First-principles data

crystal & system & functional & remark & polymorph energy of the bulk from which the slab was cut, measured from the monoclinic (P21/c) bulk [meV per cation] \\
\hline
a free-standing (111) film of 5 cation layers cut from rhombohedral (R3) HfO2 & indexed on a 5.1 × 5.1 × 5.1 Å cell, in-plane lattice relaxed, with areas as cut, bare, faces named by its polarization as cut & one-shot HSE06 on r²SCAN+rVV10 orbitals and geometries & not checked against measurements & 211.0 \\
free-standing (101) slab of tetragonal (P42/nmc) Hf$_{0.5}$Zr$_{0.5}$O$_{2}$ with 5 cation layers & indexed with a = 3.6 Å, b = 3.6 Å, c = 5.2 Å, alternating Hf/Zr layers, coverage of 3 HCl per 45 Å² surface cell on each side & r²SCAN+rVV10 & not checked against measurements & 94.9 \\